Simulation summary

r2SCAN on HSE06 geometries run on beta-Ga2O3 (space group C2/m), Ir_Ga, charge +2, spin 1, on the Ga site with 6 O at a mean 2.00 Å, about Cs symmetry, nucleus: Ir with 6 O at 1.91 to 2.01 Å, part of the defect and with the most spin (remark: transition-metal guests' couplings missed their lab check; the orbital term is left out, and may be large; the isotropic part lacks core polarization; in a test radical the isotropic part was over 25% off the all-electron value) finished: axial ¹⁹³Ir hyperfine coupling b (A∥ = a + 2b) = 9.07 MHz
HSE06 run on alpha-Al2O3 (space group R-3c), Ir on Al's site, charge +3, spin 3/2, about C3 symmetry, nucleus: Ir with 6 O at 1.87 to 1.94 Å, part of the defect and with the most spin (remark: transition-metal guests' couplings missed their lab check; the orbital term is left out, and may be large; the isotropic part lacks core polarization; in a test radical the isotropic part was over 25% off the all-electron value) finished: axial ¹⁹³Ir hyperfine coupling b (A∥ = a + 2b) = 0.02 MHz